bare Co(0001), surface Co atom (bonded to 9 Co, and to N of the adsorbate; 0.2 Å above the adsorbate-free surface's top heavy atom; one of 2 alike) beside the adsorbed product of the step SiH3(NiPr2) → SiH3* + NiPr2*, coverage 1.19 per nm² by RPBE ΔSCF on r2SCAN+rVV10 geometries (remark: its lab check passed, but had no case like this; its calibration, in a metal, may not carry over; the product may have lower forms; about the mean of a spin-split line) -> core-level Co 2p3/2 binding energy (from the Fermi level, calibrated to one measured line) 778.20 eV
adsorbate-free CoSi2(111) cut to expose an intact Si-Co-Si sandwich layer, surface Co atom (bonded to 7 Si, and to Hf of the adsorbate; 0.6 Å below the adsorbate-free surface's top heavy atom; one of 3 alike) beside reacted HfI4 (split into HfI3 (on Co and Si) and I (on Co and Si)), coverage = 0.91/nm2 by RPBE ΔSCF on r2SCAN+rVV10 geometries (remark: its lab check passed, but had no case like this; its calibration, in a metal, may not carry over; other products may be lower) -> core-level Co 2p3/2 binding energy (from the Fermi level, calibrated to one measured line) 778.50 eV